Computed values

r²SCAN+D3(BJ) predicts that monoclinic C12Cl8N4O2 in #12 has a cell length a of 9.285 angstrom, a cell parameter along the b axis of 6.743 angstrom, a unit-cell edge length c of 13.13 angstrom, a ρ of 2.084 g/cm³, a mean nearest-neighbour (NN) spacing of 1.436 angstrom and a β angle of the conventional unit cell of 91.00 degrees. PBEsol predicts that monoclinic WTa2Al8 in #12 has a V/N of 15 Å³/atom.